First-principles data

Sr3Ta4O12 (Im-3)
functional: DFT-r2SCAN
bulk modulus B: 193 GPa

Ca4PbTi3O12 (P21)
functional: DFT-r2SCAN
shear modulus: 83 GPa
Young's modulus of elasticity: 211 GPa

rhombohedral ScAl7O12 (R-3)
functional: DFT-r2SCAN
ΔHf: -3.34 eV per atom

BaTiO3(110) [P4mm]/BiInO3(100) [Pna2_1] heterostructure
functional: r²SCAN+rVV10 with HSE06 band edges
valence band discontinuity ΔEv (positive if higher in the film): -0.425 eV
conduction band discontinuity ΔEc (positive if higher in the film): -0.979 eV

MgCl2(0001) [P-3m1]/Nb2Se9(010) [P-1] heterostructure
functional: r²SCAN+rVV10 with HSE06 band edges
valence band discontinuity ΔEv (positive if higher in the film): -3.18 eV
conduction band discontinuity ΔEc (positive if higher in the film): 2.33 eV

ML WSe2/HfSiS interface
functional: r²SCAN+rVV10
rigid work of separation: 0.303 J m⁻²
sheet-to-surface distance: 3.43 Å
WF of the contact: 4.70 eV
vacuum level shift on adding the 2D layer: 0.0329 eV

Pm-3m NbIr3(100) on F-43m ZnTe(100)
functional: r²SCAN+rVV10
remark: this method failed a lab check: work of separation
work of separation W_sep: 2.59 J m⁻²

GeSe(100) [Pnma]/SiO2(01-11) [P3_221] heterostructure
functional: r²SCAN+rVV10 with HSE06 band edges
valence band discontinuity ΔEv (positive if higher in the film): 3.84 eV
conduction band discontinuity ΔEc (positive if higher in the film): -2.70 eV

P63/mcm Ta5N6(0001) on P-31m CaSb2O6(11-20), fit 3
functional: r²SCAN+rVV10
remark: this method failed a lab check: work of separation
work of separation W_sep: 3.75 J m⁻²

DyCl3(010) [Cmcm] with a MgCl2(0001) [P-3m1] overlayer
functional: r²SCAN+rVV10
work of separation W_sep: 0.166 J m⁻²
minimum distance across the interface d_min: 3.23 Å
interface dipole potential step ΔV: 0.0502 eV

Fm-3m Cu(100) on Fm-3m KF(100)
functional: r²SCAN+rVV10 with HSE06 band edges
remark: this method failed a lab check: a barrier's change between two metals on one substrate
Ec − EF at the interface: 3.77 eV
EF − Ev at the interface: 4.63 eV

tetragonal Zr2Si (I4/mcm)
functional: DFT-r2SCAN
ΔHf: -0.83 eV per atom
measured: formation enthalpy -210 kJ/mol (298 K)

Na on InGaAs2(001)
functional: r²SCAN with HSE06 band edges
remark: this method failed a lab check: a barrier's change between two contacts on one III–V crystal; this method failed a lab check: a barrier's change between two nitrides or other such compounds on Si or Ge
Ec − EF at the interface: -0.216 eV
EF − Ev at the interface: 0.734 eV

tetragonal Y3C5 (P4/mmm)
functional: DFT-r2SCAN
epitaxial strain on diamond(001) (best symmetry-preserving lattice match): 1.6 %
minimum coincidence cell area on a diamond(001) substrate for lattice mismatch up to 2%: 13 Å²
misfit strain for the best simple symmetry-preserving match to diamond(001): 1.6 %
epitaxial strain on diamond(001) (best simple lattice match): 1.6 %

LiF(100) [Fm-3m] with a ZrN(100) [Fm-3m] overlayer
functional: r²SCAN+rVV10
minimum distance across the interface d_min: 2.25 Å
interface dipole potential step ΔV: 0.555 eV

BeO(11-20) [P6_3mc] with a MgF2(100) [P4_2/mnm] overlayer
functional: r²SCAN+rVV10
work of separation W_sep: 1.20 J m⁻²
minimum distance across the interface d_min: 1.63 Å
interface dipole potential step ΔV: 0.790 eV

tetragonal Pa2HfSiN2 (I4_1/amd)
functional: DFT-r2SCAN
net magnetization: 0.00 μB/atom

BiGaO3(001) [Pcca] with a TaON(100) [P2_1/c] overlayer
functional: r²SCAN+rVV10
work of separation W_sep: 1.80 J m⁻²
minimum distance across the interface d_min: 1.94 Å
interface dipole potential step ΔV: 0.215 eV

AlN(10-10) [P6_3mc] with an Ag(100) [Fm-3m] overlayer
functional: r²SCAN+rVV10
remark: this method failed a lab check: work of separation
work of separation W_sep: 1.47 J m⁻²

BaF2(110) [Fm-3m]/BAs(110) [F-43m] heterostructure
functional: r²SCAN+rVV10 with HSE06 band edges
valence band discontinuity ΔEv (positive if higher in the film): -3.17 eV
conduction band discontinuity ΔEc (positive if higher in the film): 3.91 eV

InI(111) [Cmcm] with a MgBr2(0001) [P-3m1] overlayer
functional: r²SCAN+rVV10
work of separation W_sep: 0.197 J m⁻²
minimum distance across the interface d_min: 3.57 Å
interface dipole potential step ΔV: -0.170 eV

P63/mmc Ru(10-11) on Fd-3m C(110), fit 2
functional: r²SCAN+rVV10 with HSE06 band edges
remark: this method failed a lab check: a barrier's change between two metals on one substrate
Ec − EF at the interface: 4.27 eV
EF − Ev at the interface: 1.03 eV

HfTa on amorphous HfO2
functional: DFT-r2SCAN
remark: a learned potential made the glass; this method failed a lab check: effective work function on HfO₂
gate electrode EWF: 3.60 eV

GaN(11-20) [P6_3mc] with a Nb2AlC(0001) [P6_3/mmc] overlayer, lattice match 4
functional: r²SCAN+rVV10
minimum distance across the interface d_min: 2.15 Å
interface dipole potential step ΔV: 0.574 eV

Fm-3m NaCl(110) on R-3m SrCN2(01-12), fit 2
functional: r²SCAN+rVV10 with HSE06 band edges
valence band discontinuity ΔEv (positive if higher in the film): -2.34 eV
conduction band discontinuity ΔEc (positive if higher in the film): -0.0658 eV

orthorhombic MgIn2SnN4 (Pmn2_1)
functional: DFT-r2SCAN
net magnetization: 0.00 μB/atom

KCl(100) [Fm-3m]/GeS(100) [Pnma] heterostructure
functional: r²SCAN+rVV10 with HSE06 band edges
valence band discontinuity ΔEv (positive if higher in the film): -2.45 eV
conduction band discontinuity ΔEc (positive if higher in the film): 2.45 eV

AlxGa1−xN (x = 0.125)/InxGa1−xN (x = 0.3125) heterojunction on a (0001) In0.045Ga0.955N substrate
functional: HSE06 with spin–orbit coupling
conduction band discontinuity ΔEc (positive if higher in the second layer): -0.954 eV
calculated band gap of the first layer: 3.40 eV

GaF3(01-12) [R-3c]/TeO3(01-12) [R-3c] heterostructure, lattice match 2
functional: r²SCAN+rVV10 with HSE06 band edges
valence band discontinuity ΔEv (positive if higher in the film): -1.75 eV
conduction band discontinuity ΔEc (positive if higher in the film): 2.87 eV

Pnma LaInO3(001) on Pm-3m BaSnO3(110), fit 2
functional: r²SCAN+rVV10
work of separation W_sep: 2.96 J m⁻²
minimum distance across the interface d_min: 2.07 Å
interface dipole potential step ΔV: -0.314 eV

orthorhombic Mn5B6(1 5 1) surface (Cmmm)
functional: DFT-r2SCAN
surface formation energy: 2.47 J m⁻²

NaBr(100) [Fm-3m]/NdSe2(100) [P2_1/c] heterostructure
functional: r²SCAN+rVV10 with HSE06 band edges
remark: 4f levels left out
valence band discontinuity ΔEv (positive if higher in the film): -2.88 eV
conduction band discontinuity ΔEc (positive if higher in the film): 2.01 eV